- H_i near the o-Hf0.5Zr0.5O2(100)/a-SiO2 interface, 2.7 Å into the amorphous SiO2 from interface 2, bonded to 1 O at charge +1, bonded to 1 Si + 1 Zr at charge -1: HSE (remark: one site in one model; shallow levels aren't counted; its depth differs with its charge) favoured charge state with the Fermi level at the valence band edge of orthorhombic Hf0.5Zr0.5O2 1 e, most stable charge state for EF at the conduction band minimum of orthorhombic Hf0.5Zr0.5O2 -1 e